First-principles data

monoclinic HfO2 [P21/c], (001) surface, 7.9 Å film | DFT-LDA | IP: 7.4 eV
orthorhombic ordered Ga0.8Al0.2Sb [#44] | r2SCAN meta-GGA | length of lattice vector a: 4.350 Å | unit-cell parameter b: 21.73 Å | c-axis length: 6.136 Å | density: 5.237 g/cm^3 | mean nearest-neighbour distance: 2.658 Å | min. internuclear distance: 2.656 Å